Task: estimate the CCSD(T)//PBE0-D3(BJ) result for the gas-phase reaction Ti(NMe2)3(OEt) → Ti(NMe2)2(OEt) + NMe2 (remark: not checked against measurements).
Answer: BDE_298 340.3 kJ mol⁻¹

Q: What does ωB97M(2)//PBE0-D3(BJ) give for the gas-phase reaction ZnEtCl → ZnCl + Et (remark: the same calculation in ωB97M-V missed its lab check)?
A: The BDE_298 is 294.6 kJ mol⁻¹.

Q: What does ωB97M-V//PBE0-D3(BJ) give for the gas-phase reaction TaF5(PH3) → TaF5 + PH3 (remark: not checked against measurements)?
A: The BDE_298 is 54.5 kJ mol⁻¹, the ΔG_r at 298 K and 1 bar is 19 kJ mol⁻¹, the ΔG_r at 500 K and 1 bar is -7 kJ mol⁻¹ and the ΔG_r at 700 K and 1 bar is -32 kJ mol⁻¹.

Task: estimate the ωB97M-V//PBE0-D3(BJ) result for the gas-phase reaction AlH3(NEtMe2) → AlH2(NEtMe2) + H (remark: not checked against measurements).
Answer: BDE_298 380.0 kJ mol⁻¹, ΔG_r at 298 K and 1 bar 345 kJ mol⁻¹, ΔG_r at 500 K and 1 bar 321 kJ mol⁻¹ and ΔG_r at 700 K and 1 bar 295 kJ mol⁻¹

Q: What does PBE0-D3(BJ) give for the gas-phase reaction Si(vinyl)F3 → SiF3 + vinyl (remark: not checked against measurements)?
A: The BDE_298 is 435.1 kJ mol⁻¹ and the molar reaction entropy Δ_rS_m at 298 K and 1 bar is 175 J/(mol K).

Q: What does PBE0-D3(BJ) give for the gas-phase reaction CuCp(thf) → CuCp + THF (thf: tetrahydrofuran) (remark: this method missed its lab check)?
A: The BDE_298 is 106.2 kJ mol⁻¹ and the molar reaction entropy Δ_rS_m at 298 K and 1 bar is 149 J/(mol K).

Q: What does CCSD(T)//PBE0-D3(BJ) give for the gas-phase reaction SiF3(OEt) → SiF2(OEt) + F?
A: The BDE_298 is 688.4 kJ mol⁻¹.

Task: estimate the PBE0-D3(BJ) result for the gas-phase reaction CoCp(CO)(PEt3) → CoCp(PEt3) + CO (remark: this method missed its lab check; the functionals disagree widely).
Answer: BDE_298 143.9 kJ mol⁻¹ and molar reaction entropy Δ_rS_m at 298 K and 1 bar 187 J/(mol K)

Q: What does r2SCAN-D4//PBE0-D3(BJ) give for the gas-phase reaction Ti(NMe2)4(CO) → Ti(NMe2)4 + CO (remark: not checked against measurements; a ligand is only loosely held)?
A: The BDE_298 is 10.5 kJ mol⁻¹.

Task: estimate the ωB97M(2)//PBE0-D3(BJ) result for the gas-phase reaction CuCl(PEt3) → CuCl + PEt3 (remark: this method missed its lab check).
Answer: BDE_298 250.7 kJ mol⁻¹

Q: What does CCSD(T)//PBE0-D3(BJ) give for the gas-phase reaction Hf(OMe)4(NH3) → Hf(OMe)4 + NH3 (remark: not checked against measurements)?
A: The BDE_298 is 57.6 kJ mol⁻¹.

Q: What does ωB97M(2)//PBE0-D3(BJ) give for the gas-phase reaction Se(OiPr)2 → Se(OiPr) + OiPr (remark: not checked against measurements)?
A: The BDE_298 is 255.1 kJ mol⁻¹.

Task: estimate the ωB97M-V//PBE0-D3(BJ) result for the gas-phase reaction Ba(OH)2 → Ba(OH) + OH (remark: not checked against measurements).
Answer: BDE_298 448.5 kJ mol⁻¹, ΔG_r at 298 K and 1 bar 410 kJ mol⁻¹, ΔG_r at 500 K and 1 bar 384 kJ mol⁻¹ and ΔG_r at 700 K and 1 bar 358 kJ mol⁻¹

Task: estimate the r2SCAN-D4//PBE0-D3(BJ) result for the gas-phase reaction ZnCl(NHtBu) → ZnCl + NHtBu (remark: not checked against measurements).
Answer: BDE_298 299.2 kJ mol⁻¹

Task: estimate the ωB97M(2)//PBE0-D3(BJ) result for the gas-phase reaction SF5 → SF4 + F (remark: not checked against measurements).
Answer: BDE_298 154.8 kJ mol⁻¹

Task: estimate the PBE0-D3(BJ) result for the gas-phase reaction Hf(nBu)(NMe2)3 → Hf(NMe2)3 + nBu (remark: not checked against measurements).
Answer: BDE_298 302.9 kJ mol⁻¹ and molar reaction entropy Δ_rS_m at 298 K and 1 bar 199 J/(mol K)